Calculated properties

| formula | space group | functional | Al quadrupolar coupling constant CQ (absolute value) [MHz] | highest nuclear quadrupole resonance frequency of aluminum [MHz] |
|---|---|---|---|---|
| AlNb2B6 | P6/mmm | r2SCAN meta-GGA | 2.84 | 0.852 |